Calculated properties

When the (210) face of zinc scandium nitride (ZnSc9N10) (P4/m) is calculated with DFT-r2SCAN, the specific surface energy is 1.48 J/m^2.

When the (010) face of magnesium nickel manganese oxide (Mg8Ni3Mn2O13) (Cm) is calculated with r²SCAN+U, the specific surface energy is 2.25 J/m^2.

When the (30-1) AsO6Sb3 surface (P2_1) is calculated with r²SCAN+rVV10, the specific surface energy is 0.63 J/m^2.

We ran DFT-r2SCAN on the (201) surface of BaSi(PO4)2 (C2/m) and found that its specific surface energy is 0.82 J/m^2.